Compound & Space group & System & Method & Remark & Result \\
\hline
Mo5Si3 & P63/mcm & Cr substituting for Mo (15-fold site), 1 in 20 & PBE & - & energy of substitution 0.5 eV \\
beta-GaN & - & neutral N self-interstitial, supercell of 32 atoms & PBE & - & maximum atomic displacement in the host lattice 0.646 Å \\
ZrSnN2Cl2 & Pmm2 & - & LDA & - & mean atomic volume 18 Å³/atom \\
O4 Ti1 V1 & Pc, #7 & (010) slab, 13.7-Å-thick slab & PBE & - & computed Eg 0.0 eV \\
ordered Mg₀.₃₇₅Zn₀.₆₂₅O & Amm2, #38 & substitutional Ni on the Zn site (site 1 of 3), doped with 20% nickel & LDA & - & computed HOMO-LUMO gap 0.000 eV \\
C2 Hf1 N3 Zr4 & Cm, #8 & neutral Zr monovacancy (site 1 of 4), 30-atom simulation cell, with respect to the elemental phases & r2SCAN+rVV10 & - & formation energy E_f 5.4 eV \\
K1 Nb1 O3 & Pm, #6 & neutral O monovacancy (6-fold site), supercell of 30 atoms & PBE & - & largest atomic spin magnetic moment 0.016 Bohr magnetons \\
Cr1 Fe1 O3 & R3̄, #148 & substitutional Ni on the Fe site, 1 out of 8 & r2SCAN & - & total spin magnetic moment of the cell 14 Bohr magnetons; largest atomic spin magnetic moment 3.765 Bohr magnetons \\
ordered GaSe₀.₅S₀.₅ & - & two-dimensional crystal & LDA & - & EA 4.1 eV \\
Al1 In6 & C2/m, #12 & (100) slab, 17.5-Å-thick slab & PBE & - & density of states within about 0.2 eV of the Fermi energy 0.493 states/eV per atom \\
Hf2 O8 Sn1 Zr1 & Immm, #71 & - & PBEsol & - & volumetric mass density 7.742 g/cm³; mean distance to the closest neighbouring atom 2.074 Å; unit-cell parameter a 6.430 Å; unit cell dimension b 6.793 Å; cell parameter along the c axis 6.824 Å; average distance from Sn to its 6 nearest neighbors 2.080 Å \\
SnZnS2 & R3m & sheet, 4 layers & PBE0@PBE & doubtful & valence band maximum below the vacuum level 5.4 eV \\
hexagonal close-packed Os & - & neutral monovacancy, supercell of 36 atoms & PBEsol & - & mean outward relaxation of the nearest neighbours around the defect -0.003 Å; maximum atomic displacement in the host lattice 0.025 Å \\
Al2 Nb1 Ru4 Ti1 & R3̄m, #166 & (101̄0) slab, 5.0-Å-thick slab & PBEsol & - & surface formation energy 3.0 J m⁻² \\
Cu1 In2 P1 S2 & I4̄m2, #119 & (100) slab, 8.0-Å-thick slab & PBEsol & - & computed Eg^dir 0.379 eV \\
Co1 Fe6 Pt1 & R3̄m, #166 & neutral Fe monovacancy (next to 3 Co, 10 Fe and 1 Pt), supercell of 32 atoms & PBEsol & - & density of states within about 0.4 eV of the Fermi energy 0.807 states/eV per atom; spin polarisation of the electronic states near the Fermi level -29.11 %; total spin magnetic moment of the cell 69.37 Bohr magnetons; largest atomic spin magnetic moment 2.742 Bohr magnetons \\
Y & - & (0001)-cut slab, about 11 Å thick, with zirconium in place of the outermost yttrium & PBEsol & - & density of states within about 0.2 eV of the Fermi energy 1.994 states/eV per atom \\
Cu3Se2 & P-421m & (100) surface, 6.2 Å film & PBEsol & - & surface formation energy 1.2 J m⁻² \\
ordered Ta₀.₅Nb₀.₅N & Imm2, #44 & (010) slab, 7.2-Å-thick slab & LDA & - & surface formation energy 3.8 J m⁻² \\
Co1 Li1 N2 Sr2 & P4₂/mnm, #136 & - & LDA & - & computed HOMO-LUMO gap 0.169 eV \\
alpha-WB & - & substitutional Ta on the W site, doped with 5% tantalum & LDA & - & density of states within about 0.4 eV of the Fermi energy 0.302 states/eV per atom \\
Ba2YTaO6 & Fm-3m & - & PBEsol & - & mean atomic volume 15 Å³/atom \\
O1 Sn1 & - & neutral Sn monovacancy in a sheet, supercell of 36 atoms & HSE06 & - & computed width of the largest electronic gap close to EF 3.561 eV; computed HOMO-LUMO gap 0.000 eV \\
Co1 Fe2 Ni1 & P4/mmm, #123 & (110) slab, 5.1-Å-thick slab & PBE & - & magnetization M 1.9 μB/atom \\